DFT results

PBEsol run on tetragonal Y₄AuHg (P4/mmm) finished: incompressibility = 58 GPa
MACE-MPA-0 (machine-learned potential) run on orthorhombic GeSi₂O₆ (C222) finished: volume = 14.8 Å3/atom